Calculated properties

At the r2SCAN+rVV10 with HSE06 band edges level, Ia3̄ Y₂O₃(110) covered by P4̄m2 CdZnTe₂(112) [zincblende (110)] shows a ΔEv (CdZnTe₂ relative to Y₂O₃) of 2.35 eV and a ΔEc (CdZnTe₂ relative to Y₂O₃) of -1.80 eV.